First-principles data

cubic Mg₄TiSiO₈ (F4̄3m); PBE0; calculated band gap: 7.30 eV
Ba3ZrTi2Se9 (P4mm); SevenNet-l3i5 (machine-learned potential); lowest optical phonon at the zone centre (negative if imaginary): -70.01 cm⁻¹
monoclinic Nb₃AsP₂ (C2); PET-OMAD-S (machine-learned potential); lowest optical phonon at the zone centre (negative if imaginary): 117.7 cm⁻¹
orthorhombic SnSi₂Ge₃ (Imm2), -2.4% biaxial strain in the (001) plane; PBEsol; lowest optical phonon at the zone centre (negative if imaginary): 55.68 cm⁻¹